Computed values

## lanthanum ferrite (100)/bismuth ferrite (11-20) interface
r2SCAN+rVV10 results
ideal work of separation: 2.71 J/m²
minimum distance across the interface d_min: 1.92 Å
interface dipole: -0.67 eV

## gallium antimonide (100)/cadmium tin arsenide (100) interface, fit 3
r2SCAN+rVV10 with HSE06 band edges results
remark: not checked against measurements
valence-band edge of the film above that of the substrate: 0.44 eV
conduction-band edge of the film above that of the substrate: 0.87 eV

## barium bismuthate (111)/magnesium oxide (100) interface
r2SCAN+rVV10 with HSE06 band edges results
valence-band edge of the film above that of the substrate: 1.14 eV
conduction-band edge of the film above that of the substrate: -4.97 eV

## Ga0.5625Al0.4375N–In0.0625Al0.6875Ga0.25N heterointerface, strained to AlN (10−10)
HSE06 + spin-orbit coupling results
remark: this method failed a lab check: barrier for holes
valence-band edge of the first layer above that of the second layer: 0.059 eV

## tantalum pentoxide (111)/CaZnF4(112) interface
r2SCAN+rVV10 results
ideal work of separation: 1.20 J/m²
minimum distance across the interface d_min: 2.01 Å
interface dipole: 0.56 eV

## a-Al2O3 with a Re3W metal gate
r²SCAN results
remark: a learned potential made the glass
work function Φ of the detached electrode: 4.378 eV
unrelaxed W_ad: 2.136 J/m²

## beryllium carbide (111)/GST(0001) interface
r2SCAN+rVV10 results
ideal work of separation: 0.38 J/m²
minimum distance across the interface d_min: 2.82 Å
interface dipole: -0.42 eV

## vertical MoTeS/MoSSe heterostructure of monolayers
r2SCAN+rVV10 with HSE06 band edges results
conduction-band edge of the top layer above that of the bottom layer: -1.039 eV

## interstitial O at the TiSi(010)/Si(110) interface, 0.8×10¹⁴ per cm²
r²SCAN results
remark: a nearly equal site gives another shift; the contact is strongly strained; an idealized interface; this method failed its lab check
interfacial segregation energy (Si bulk reference): -0.41 eV
dopant energy at the interface relative to that in bulk TiSi: -1.72 eV

## ScPt contact on H-terminated diamond(111)
r²SCAN results
energy per unit interface area: 0.06 J/m²

## titanium aluminide (101) on top of scandium oxide (110)
r2SCAN+rVV10 results
remark: this method failed a lab check: a work of adhesion's change between two substrates
ideal work of separation: 1.62 J/m²
work of adhesion W_ad (at most 2γ_metal): 1.62 J/m²
wetting angle θ: 102 degrees

## Im-3m Fe(100) on C2/c Ba2ZnO3(001)
r2SCAN+rVV10 results
minimum distance across the interface d_min: 1.90 Å
interface dipole: 1.93 eV

## SrCuAs(0001)/rhombohedral alumina(0001) interface
r2SCAN+rVV10 with HSE06 band edges results
valence-band edge of the film above that of the substrate: 5.67 eV
conduction-band edge of the film above that of the substrate: -2.00 eV

## Y on amorphous ZrO2
r2SCAN with HSE06 band edges results
remark: a learned potential made the glass; doubtful
p-SBH: 4.337 eV

## Nb3Te(111)/Cu2MgSiS4(010) interface
r2SCAN+rVV10 results
remark: this method failed a lab check: work of separation
ideal work of separation: 2.07 J/m²

## ScPt3(111)/Bi2Te2S(0001) interface
r2SCAN+rVV10 results
remark: this method failed a lab check: work of separation
ideal work of separation: 1.24 J/m²

## Ni3Sn4(20-1)/HgIn(10-14) interface
r2SCAN+rVV10 results
ideal work of separation: 1.77 J/m²
minimum distance across the interface d_min: 2.53 Å
interfacial contact potential: 0.22 eV

## Im-3m Nb(110) on P21/m MoTe2(001)
r2SCAN+rVV10 results
ideal work of separation: 1.72 J/m²
minimum distance across the interface d_min: 2.72 Å
interfacial contact potential: 0.03 eV

## SrTi0.25Sn0.75O3–lead titanate heterointerface, strained to SrTi0.25Sn0.75O3 (001)
a dielectric-dependent hybrid + spin-orbit coupling results
remark: this method failed a lab check: barrier for electrons
conduction-band edge of the second layer above that of the first layer: -1.296 eV

## CdZnTe2(100) [zincblende (110)]/SrCuAs(10-10) interface
r2SCAN+rVV10 with HSE06 band edges results
valence-band edge of the film above that of the substrate: -1.43 eV
conduction-band edge of the film above that of the substrate: -0.43 eV

## magnesium oxide (100)/arsenic triselenide (010) interface
r2SCAN+rVV10 with HSE06 band edges results
valence-band edge of the film above that of the substrate: -0.78 eV
conduction-band edge of the film above that of the substrate: 3.95 eV

## AlSb0.375As0.625–Al0.125In0.875As heterointerface, strained to InP (001)
HSE06 + spin-orbit coupling results
conduction-band edge of the second layer above that of the first layer: -0.817 eV
valence-band edge of the first layer above that of the second layer: -0.106 eV
theoretical bandgap of the first layer: 1.523 eV
theoretical bandgap of the second layer: 0.600 eV

## aluminum antimonide–In0.1875Al0.8125As0.25Sb0.75 heterointerface, strained to InAs (001)
HSE06 + spin-orbit coupling results
conduction-band edge of the second layer above that of the first layer: -0.017 eV
valence-band edge of the first layer above that of the second layer: 0.059 eV
theoretical bandgap of the first layer: 1.419 eV
theoretical bandgap of the second layer: 1.462 eV

## a-Al2O3 with a largely disordered thallium metal gate, interfacial oxygen 2 nm⁻²
r²SCAN results
remark: a learned potential made the glass; this method failed its lab check
effective work function: 4.321 eV

## a-TiZrO4 deposited on 4H-SiC
r2SCAN with hybrid band edges results
remark: a learned potential made the glass
valence band offset (barrier for holes from the semiconductor into the insulator): 2.06 eV

## a-Al2O3 with a BiRu metal gate
r2SCAN with HSE06 band edges results
remark: a learned potential made the glass; doubtful
p-SBH: 4.124 eV

## C in place of As at the interface of Ag(110) on GaAs(110), 0.73×10¹⁴ per cm²
r²SCAN results
remark: an idealized interface; this method failed its lab check on Si and Ge
change in n-type Schottky barrier height (doped − undoped): 0.08 eV

## antimonene monolayer on a ruthenium aluminide (110) electrode
r2SCAN+rVV10 results
remark: the sheet didn't stay whole
work per unit area to rigidly separate the interface: 2.487 J/m²
vertical separation d_z at the interface: 2.366 Å
WF of the contact: 4.884 eV
VL shift on addition of the two-dimensional layer: -0.549 eV

## Nb3Pt(100)/cubic tantalum nitride (100) interface
r2SCAN+rVV10 results
ideal work of separation: 3.36 J/m²
minimum distance across the interface d_min: 2.20 Å
interfacial contact potential: 1.49 eV

## rhodium(100)/LuMg(100) interface
r2SCAN+rVV10 results
ideal work of separation: 5.06 J/m²
minimum distance across the interface d_min: 2.71 Å
interfacial contact potential: 1.96 eV

## Rh2Si on Si(111), with segregated Y
r2SCAN with HSE06 band edges results
remark: this method failed its lab check
n-SBH: 0.51 eV
p-SBH: 0.61 eV

## GaSb0.5625As0.4375–Al0.625Ga0.375As0.75Sb0.25 heterointerface, strained to InP (001)
HSE06 + spin-orbit coupling results
conduction-band edge of the second layer above that of the first layer: 0.329 eV
valence-band edge of the first layer above that of the second layer: 0.447 eV
theoretical bandgap of the first layer: 0.693 eV
theoretical bandgap of the second layer: 1.469 eV